Calculated properties

crystal; symmetry; case; theory; remark; result
BaAg2Sn3; P6/mmm; -; HSEsol; -; bulk modulus 57 GPa
TiNiSb; P4/nmm; -; PBEsol; -; bulk modulus 137 GPa
Hg4SSe2Te; Cmmm; on the lattice of Eu4SSe2Te; PBEsol; without LO-TO splitting; top optical phonon 121 cm-1
MgTiGa2; P4/mmm; -; PBEsol; -; elastic Debye temperature 454.4 K
Sc3BiSe4Cl4; Cm; -; LDA; -; mean electron mass 0.93 m_e
CsHBrI; Pm; -; HSE06; -; calculated smallest direct gap 4.870 eV
WNi6Zn; P4/mmm; +1% biaxial strain in the (001) plane; PET-OMat-S (machine-learned potential); -; lowest optical phonon at the zone centre (negative if imaginary) 128.4 cm⁻¹
fluorine; Cmce; at 2 GPa; PBEsol+D3(BJ); -; volume 11.7 Å³/atom
YCO; C2/m; -; r2SCAN; without LO-TO splitting; top optical phonon 1943 cm-1
ordered PbSe0.8Te0.2; R-3m; -; HSE06; -; volume 30.4 Å³/atom
ZrIr2Ni; P4/mmm; -; LDA; -; volume 14.1 Å³/atom
ordered K2S0.5Se0.5; C2/m; -; r²SCAN+rVV10; -; lowest optical phonon at the zone centre (negative if imaginary) 61.79 cm⁻¹